DFT results

At the PET-OMAD-S (machine-learned potential) level, tetragonal Ca4Zn2N2BiSb (I4/mmm) shows a bulk elastic modulus of 69 GPa.
At the PET-MAD-S 1.6 (machine-learned potential) level, neutral Mo on the W site (next to 4 Mo and 4 W) in cubic TaW2Mo (F-43m) (32-atom supercell, referenced to the pure elements) shows a defect formation enthalpy ΔHf of 0.1 eV.
At the hybrid DFT (HSE06) level, a Nb substitutional on Ta in tetragonal TaPt9Cu2 (P4/mmm) (site fraction 1/4) shows a substitutional energy of 0.3 eV.
According to HSE06+D3, a 2D form of monoclinic AuPS2 (Pm) (N = 2 layers) has a cleavage energy of 0.3 J m-2.
According to BLYP, monoclinic Cu2SiTe3 (Cm) has a calculated energy band gap of 0.0 eV.
At the DFT (r2SCAN) level, orthorhombic Ru2Sn3Pb (Fmm2) shows a density of states N(E) averaged over approximately EF ± 0.4 eV of 0.666 states/eV per atom, a Hill-averaged shear modulus GH of 61.44 GPa, a polycrystalline Young's modulus (Hill) of 158.0 GPa, a RuSn2–RuPb2 mixing energy (I4/mcm endmembers as reference) of 14.48 meV per atom, a Hill-averaged Poisson ratio of 0.286 and an isotropic aggregate VP of 4.412 km s⁻¹.
At the r2SCAN+rVV10 level, a neutral Zr vacancy in ScAgZrS4 (Imma) (28-atom cell, from the pure elements) (remark: doubtful: it includes the strain energy of another functional's geometry) shows a defect formation enthalpy ΔHf of 9.6 eV.
At the hybrid DFT (HSE06) level, orthorhombic InGa2AsSb2 (Imm2) shows a calculated energy band gap of 0.6 eV.